formula  space group  case  theory  remark  result
reaction Ta(N(CH3)2)4(NH2)* → Ta(N(CH3)2)4(NH)* + H* on N-terminated ε-TaN(10-11)  -  -  rev-vdW-DF2  this method missed its lab check  activation barrier relative to the adsorbed reactant 0.64 eV
oxidation of the Ge–Si bond in Ge(SiH₃)(OH)₂-SiH₃ (a cluster model of SiGe) by aqueous H₂O₂ in the presence of HF  -  nonconcerted oxidation, 3 additional explicit H₂O, 1 M preformed etchant complex  r2SCAN-D4/SMD//B3LYP-D4  this method missed its lab check; ωB97M-V's barriers for Ge and SiGe are far above those from measured etch rates  Gibbs energy of activation at 25 °C taken as the largest increase from the reactants or any preceding minimum 51.0 kJ mol⁻¹; log10(k_Eyring/s⁻¹) per bond at 25 °C with 1 mol/L pre-associated etchant 3.9
adsorbate-free Si(100) with tilted dimers in a p(2×2) arrangement  -  band of the Hf-N stretch of N bonded to two C and Hf (mixed with the rock of CH3 bonded to C; skeletal bend at N bonded to two C and Hf; 2 modes per cell) at the reacting site after the step Hf(NEtMe)4 → Hf(NEtMe)3* + NEtMe*, supercell cross-section 1.2 nm²  PBEsol  the product may have lower forms  average interatomic distance in the bonds that stretch 2.002 Å
the aqueous reaction H2O + GeF(OH)2(OSiH3) → SiH3(OH) + GeF(OH)3  -  undissociated molecules at 1 mol/L in pure water, no explicit solvent  DLPNO-CCSD(T)/CBS//B3LYP-D4 plus ωB97M-V/SMD solvation  checked against only a few measurements  ΔG of reaction (25 °C) -2.1 kJ mol⁻¹
NH2 adsorbed on bare β-Mo2N(001)  -  coverage 0.69 per nm², intact  vdW-DF2  the surface is metastable, as it has a lower form  minimum N-Mo distance between adsorbate N and surface Mo 2.24 Å
β-Si3N4  P63/m  Sc on Si's site, net spin 1 μB at charge 0 and 0 μB at charge -1  r2SCAN  this method missed its lab check  (0/-) CTL above the VBM 0.16 eV; (0/-) CTL below the CBM 4.83 eV
amorphous SiO₂ film surface with an areal OH density of 4.1/nm²  -  HfI4 adsorbed on a full inhibitor layer of trimethoxy(propyl)silane (bound by Si(nPr)(OMe)3 + H* → SiC5H13O2* + CH4O; 2.8 per nm²), simulation cell cross-section 1.45 nm²  ωB97M-V//r2SCAN+rVV10  not checked against measurements; one patch of a glass that a learned potential made; the slab has a lower form  molecular E_ads, negative for exothermic adsorption -0.61 eV
ZrO₂ with the monoclinic P21/c structure, Er acceptors on 18.8% of the cation sublattice, O-site vacancies (4.69%) providing charge compensation  -  σ = 0, single SQS configuration, Zr₂₆Er₆O₆₁  PBEsol  not checked against measurements; the polar phase is strongly distorted; a more distorted form of the stress-free polar phase is lower  relative energy with respect to the ferroelectric Pca2_1 phase -23.5 meV per formula unit
TiN  Fm3̄m, No. 225  under [100] uniaxial tensile stress  RPBE  -  true tensile stress at 1% strain 4.79 GPa; true tensile stress at 2.5% strain 10.8 GPa; true tensile stress at 5% strain 18.6 GPa; true tensile stress at 7.5% strain 24.1 GPa
initially bare Ir(111), after adsorbing 1.3 F per nm²  -  reaction HF(g) → F(surface) + 1/2 H2(g), 0.76 nm² cell  r2SCAN+rVV10  this method missed its lab check  average ΔE of reaction over the coverage range from zero to the present coverage 0.17 eV
AlNi  Pm3̄m, No. 221  unsupported Ø 0.56 nm nanowire with [100] axial orientation, made, 6 atoms per unit cell, composition Al₃Ni₃  RPBE on rescaled r2SCAN geometries  functionals differ widely on its moments; its moments gain little, and may vanish with more k-points  maximum atomic magnetic moment 0.00 μ_B
asymmetric 52.2° grain boundary (5 -11 3)/(-5 -9 7) (Σ31) in L12 Al3Sc  -  -  r2SCAN  -  V_exc per unit area 0.40 Å; shortest Al–Al interatomic distance 2.51 Å; nearest-neighbour Al–Sc spacing (minimum) 2.66 Å; shortest Sc–Sc interatomic distance 3.03 Å